First-principles data

reaction Ru(C2H5)Cp(CO)2* + O* → Ru(cyclo[CCHCHCHCH])(C2H5)(CO)2* + OH* on Ru(0001) precovered with 7.5 O per nm², supercell area of 1.59 nm² / harmonic transition-state theory on optB88-vdW//rev-vdW-DF2 (remark: the same calculation in rev-vdW-DF2 missed its lab check on clean surfaces' barriers; an adsorbed state may be short-lived; may be too fast, as any rise to the separated fragments isn't counted) / log10 of the forward rate constant in s⁻¹ (200 °C, per site at unit coverages): 4.2 / log10 of the forward rate constant in s⁻¹ (300 °C, per site at unit coverages): 5.6 / log10 of the forward rate constant in s⁻¹ (400 °C, per site at unit coverages): 6.7